Simulation summary

BEEF-vdW predicts that CuGeSiP₃ (Cm, no. 8) has an average DOS within approximately ±0.2 eV of the Fermi level of 0.055 states/eV per atom.
BEEF-vdW predicts that Zn substituting for Co (11-fold site) in MnCo5Ge3 (P63/mcm) (1 in 20) (remark: not the ground state; doubtful: it includes the strain energy of another functional's geometry) has a substitutional energy of 0.9 eV.
GGA-PBEsol predicts that a neutral Co vacancy in PrCo2Si2 (I4/mmm) (25-atom cell) has a mean radial shift ⟨Δr⟩ of the defect's first neighbours (negative if inward) of -0.256 Å and a maximum host-atom displacement of 0.264 Å.
SCAN+rVV10 predicts that a sheet of Sc2Se3 (P-3m1) (1 layer) has an enthalpy of formation of -1.8 eV/atom.
HSE gives LaIr2Al3 (Cmcm) a theoretical energy band gap of 0.0 eV.
GGA-PBEsol predicts that RhOsSrBaO₆ (R3, no. 146) has an average DOS within approximately ±0.4 eV of the Fermi level of 0.406 states/eV per atom, a spin polarization ratio near the Fermi energy of 24.16 %, a largest local magnetic moment (spin contribution) of 1.545 Bohr magnetons and a mixing enthalpy with respect to R3̄ Sr₂OsRhO₆ and R3̄ Ba₂OsRhO₆ of 8.856 meV/atom.
HSE predicts that an As-on-Ge substitution (site 1 of 3) in lanthanum nickel aluminum germanide La₂Ni₃AlGe₄ (C222, no. 21) (substituted fraction x = 1/12) has a substitutional energy of -0.4 eV.
BLYP predicts that a (100)-oriented surface of lithium gold sulfide LiAuS₂ (C2/m, no. 12) (10.1-Å-thick slab) has an electron affinity of 5.0 eV.
mBEEF gives La substituting for Ti (14-fold site) in Ti (P6/mmm) (5.56% La) an average DOS within approximately ±0.4 eV of the Fermi level of 1.137 states/eV per atom.
GGA-PBEsol predicts that Ca2Au3InGa4 (P-4m2) has an average DOS within approximately ±0.4 eV of the Fermi level of 0.381 states/eV per atom.
MACE-MPA-0 (machine-learned potential) gives PbAgBi (Cmc21) a volume of 29 Å³ per atom.
GAM predicts that the (010) surface of ZnWO4 (P21/c) (9.3 Å film) has an E_vac − E_VBM of 7.4 eV.